Computed values

Within GGA-PBEsol, Ag2Cu3Al2 (R3m, #160) is found to have a density of states within about 0.4 eV of the Fermi level of 0.314 states/eV per atom.
Mn3Fe4Co (C2/m) was studied in r²SCAN (remark: doubtful: the cell may not be fully relaxed), where its density of states within about 0.4 eV of the Fermi level equals 0.837 states/eV per atom, its spin polarisation near the Fermi level equals -46.61 % and its largest spin moment on one atom equals 3.522 μB.
Within r²SCAN, a neutral Si vacancy (site 3 of 7) in PdNi7GeSi7 (Pm, #6) (supercell of 32 atoms) is found to have a density of states within about 0.4 eV of the Fermi level of 0.290 states/eV per atom.
Within r2SCAN+SOC, a neutral Rh vacancy in Rh2PtSn (P4/mmm) (32-atom cell) is found to have a density of states within about 0.4 eV of the Fermi level of 0.822 states/eV per atom.